Computed values

crystal & space group & case & theory & remark & result & expt. \\
\hline
RuAl₈ & I4/mmm & (110)-oriented surface, 11.9 Å thick & HSE & doubtful: it includes the strain energy of another functional's geometry & surface energy 1.14 J/m2 & - \\
NaTaOCl₄ & - & freestanding sheet & LDA & - & ionization energy 8.00 eV & - \\
BaZn3Al4 & P4/mmm & Si substituting for Al, 1 in 16 & r2SCAN+rVV10+SOC & - & density of states within about 0.4 eV of the Fermi level 0.306 states/eV per atom & - \\
GdCu₄In & F4̄3m & neutral Gd monovacancy, 24 atoms per supercell & HSE & doubtful: the k-mesh, or the interpolation on it, may be too coarse & net spin moment of the cell 21.25 μB & - \\
Pb₂TiNbO₆ & P4/mmm & Bi atom occupying a Pb lattice site, 1 of 8 replaced & OFR2 & doubtful: it includes the strain energy of another functional's geometry & substitution energy 1.88 eV & - \\
Sc₃ZrSn₂N₂ & P3m1 & Ti atom occupying a Zr lattice site, 1 of 4 replaced & r2SCAN+SOC & - & density of states within about 0.4 eV of the Fermi level 0.389 states/eV per atom & - \\
RuRhTe₄ & P2₁/c & (010)-oriented surface, 12.8 Å thick & r²SCAN & - & work function 4.54 eV & - \\
Ca₃SiN₃ & R3̄ & - & r²SCAN & - & bulk modulus 92 GPa & - \\
V₂Te₃ & R3̄c & neutral antisite Te on the vanadium sublattice, supercell of 30 atoms, under tellurium-rich conditions & PET-OMat-S (machine-learned potential) & - & formation energy 1.16 eV & - \\
Ca₄Bi₂O & I4/mmm & neutral Ca monovacancy (10-fold site), 35 atoms per supercell & GGA-PBEsol & doubtful & net spin moment of the cell 0.357 μB; largest spin moment on one atom 0.030 μB & - \\
Hg₃Zn₃Se₂Te₄ & Pmm2 & neutral Hg monovacancy (site 2 of 3), 24 atoms per supercell & r²SCAN & - & mean outward shift of the defect site's first shell of neighbours -0.423 Å; largest shift of a host atom 1.095 Å & - \\
Sc₂RhPd & P4/mmm & Ni atom occupying a Pd lattice site, 1 of 8 replaced & MACE-MPA-0 (machine-learned potential) & - & substitution energy 0.88 eV & - \\
VRh2Ga & I4/mmm & (100) surface, 5.9 Å film & r²SCAN & - & surface energy 2.23 J/m2 & - \\
ordered In₀.₅Al₀.₅Sb & Pm & Ga atom occupying an In lattice site (site 3 of 3), 1 of 12 replaced & HSE & - & calculated widest gap near the Fermi level 1.232 eV; calculated gap between filled and empty levels 1.232 eV & - \\
PbCdSn2Se2S2 & C2/m & - & r²SCAN & - & elastic Debye temperature 213.0 K & - \\
CuIrS₂ & P2/m & (100)-oriented surface, 11.8 Å thick & MVS & - & ionization energy 3.92 eV & - \\
K2IrCl2Br4 & C2/m & (001) surface, 17.5 Å film & HSE & - & largest spin moment on one atom 0.670 μB & - \\
A15 Mo₃Pt & Pm3̄n & - & GAM & - & calculated band gap 0.00 eV & band gap 0 eV (A15, a metal, no gap) \\
Hf₄AlP & I422 & Nb atom occupying a Hf lattice site, 1 of 16 replaced & GGA-PBEsol & - & density of states within about 0.4 eV of the Fermi level 0.477 states/eV per atom & - \\
Sc₄AgAl₃ & Pmmm & La atom occupying a Sc lattice site (next to 8 Al), 1 of 16 replaced & r²SCAN & - & lattice constant a 3.441 Å; lattice constant b 4.822 Å; lattice constant c 9.648 Å; mean distance from the doped site to its 8 nearest neighbours 3.125 Å; change in volume per atom 2.533 % & - \\
RhNiSiGe3 & Cm & - & GGA-PBEsol & - & volume 15.5 Å³/atom & - \\
ordered Ge₀.₆Si₀.₄ & Imm2 & neutral Ge self-interstitial, supercell of 30 atoms, under germanium-rich conditions & GGA-PBEsol & doubtful & formation energy 3.45 eV & - \\
KLiMnCl₆ & P312 & - & HSE & - & volume 26.9 Å³/atom & - \\
Hf₂ZrSiC₄ & P3m1 & - & DD-RSH-CAM & - & calculated widest gap near the Fermi level 1.765 eV; calculated gap between filled and empty levels 1.765 eV & - \\